Formula  Symmetry  Case  Theory  Remark  Result
Ir2 Mg2 Sc1 Ti1 Zn2  P-4m2  cell parameters taken from Mg2TiVIr2Zn2  r2SCAN  -  density of states within about 0.2 eV of the Fermi level 0.562 states/eV per atom; shear modulus (Hill average) 62.50 GPa; Young's modulus (Hill average) 167.5 GPa; elastic constant C11 290.7 GPa; elastic constant C12 79.49 GPa; elastic constant C13 154.6 GPa
Ag3 Au4  Immm  -  r2SCAN+SOC  -  density of states within about 0.2 eV of the Fermi level 0.236 states/eV per atom
Mo3 Nb4 W2  P-3m1  (0001) plane strained biaxially by +1%  r2SCAN  -  density of states within about 0.2 eV of the Fermi level 0.565 states/eV per atom; energy relative to the unstrained cell 3.207 meV/atom; mean in-plane stress, positive in tension 2.934 GPa
C15 ZrCo2  -  (001) plane strained biaxially by +1.5%  HSE12  -  density of states within about 0.2 eV of the Fermi level 0.592 states/eV per atom; energy relative to the unstrained cell 3.871 meV/atom; mean in-plane stress, positive in tension 3.028 GPa
Cu1 Ga2 Zn1  Cmcm  (010) plane strained biaxially by -1%  HSE12+SOC  -  density of states within about 0.2 eV of the Fermi level 0.229 states/eV per atom; energy relative to the unstrained cell 1.895 meV/atom; mean in-plane stress, positive in tension -1.622 GPa
Au1 Mg1 P1  P63/mmc  at 4 GPa  LDA  -  density of states within about 0.2 eV of the Fermi level 0.209 states/eV per atom
SrCoSb  P63/mmc  -  HSE06  doubtful: the run may have ended in a false, metastable or unconverged electronic or spin state  density of states within about 0.2 eV of the Fermi level 0.726 states/eV per atom; shear modulus (Hill average) 26.13 GPa; Young's modulus (Hill average) 69.10 GPa; elastic constant C11 122.1 GPa; elastic constant C12 79.42 GPa; elastic constant C13 33.98 GPa
ZrVS3Se  Pm  -0.75% uniaxial strain along [010]  r2SCAN+rVV10  -  density of states within about 0.2 eV of the Fermi level 0.332 states/eV per atom; spin polarisation near the Fermi level 79.36 %; largest spin moment on one atom 1.318 μB
Li5 O4 Rh1  C2/m  -  LDA  -  density of states within about 0.2 eV of the Fermi level 0.481 states/eV per atom; spin polarisation near the Fermi level -98.12 %; largest spin moment on one atom 1.212 μB
Pt3HgIn2  P4/mmm  +4.5% biaxial strain in the (001) plane, other dimensions held  PBEsol  -  density of states within about 0.2 eV of the Fermi level 0.489 states/eV per atom; energy relative to the unstrained cell 61.64 meV/atom; mean in-plane stress, positive in tension 10.97 GPa
rhombohedral Bi  R-3m  +1.5% shear strain between [1-100] and [11-20]  AM05  doubtful: the k-mesh, or the interpolation on it, may be too coarse  density of states within about 0.2 eV of the Fermi level 0.117 states/eV per atom
Al4 Cu5 Ni1  P3m1  -  HSE06  -  density of states within about 0.2 eV of the Fermi level 0.246 states/eV per atom; spin polarisation near the Fermi level -1.94 %; largest spin moment on one atom 1.214 μB
Au1 Cu1 Ni1 Sr1  Pm  +1% (100) biaxial strain, out-of-plane dimension fixed  HLE17  -  density of states within about 0.2 eV of the Fermi level 0.422 states/eV per atom
Cd2 Mg1 Se4 Sn1  Imm2  -  r2SCAN  -  density of states within about 0.2 eV of the Fermi level 0.082 states/eV per atom
C3 Cr4 O1  Cmmm  -  optPBE-vdW  -  density of states within about 0.2 eV of the Fermi level 0.972 states/eV per atom; spin polarisation near the Fermi level 54.57 %; largest spin moment on one atom 2.219 μB
Ba2 In1 P2  Cmc21  (001) plane strained biaxially by +1%  LDA  doubtful  density of states within about 0.2 eV of the Fermi level 0.313 states/eV per atom
L12 TiPd3  Pm-3m  (111) plane strained biaxially by -2%  r2SCAN  -  density of states within about 0.2 eV of the Fermi level 0.472 states/eV per atom; mean Fermi velocity 2.363 10⁵ m/s; energy relative to the unstrained cell 16.16 meV/atom; mean in-plane stress, positive in tension -9.012 GPa
Nb7 Ru1  Im-3m  +4.5% strain along the [001] axis, no transverse cell relaxation  HSE06  -  density of states within about 0.2 eV of the Fermi level 0.942 states/eV per atom; energy relative to the unstrained cell 29.53 meV/atom; uniaxial stress, positive in tension 12.23 GPa
Au1 Cd1 Mg2 Zn4  Pm  -  PBEsol  doubtful: it relaxed to a cell whose proportions differ from the given one's by over 8%  density of states within about 0.2 eV of the Fermi level 0.374 states/eV per atom
NbMoPtNi  Pmmm  -  WC  -  density of states within about 0.2 eV of the Fermi level 0.810 states/eV per atom; mean Fermi velocity 3.731 10⁵ m/s
Ge3 Nb1 Ru4  Pmmm  -  PBEsol  -  density of states within about 0.2 eV of the Fermi level 0.400 states/eV per atom
Ag1 Ni2 Sc3  P4/mmm  cell parameters taken from Sc3Pd2Ag  HSE06  -  density of states within about 0.2 eV of the Fermi level 0.508 states/eV per atom
A15 Nb3Ir  -  -  r2SCAN  -  density of states within about 0.2 eV of the Fermi level 0.602 states/eV per atom
Co5 Ru2  C2/m  -  N12  -  density of states within about 0.2 eV of the Fermi level 1.547 states/eV per atom; spin polarisation near the Fermi level -10.32 %; largest spin moment on one atom 0.795 μB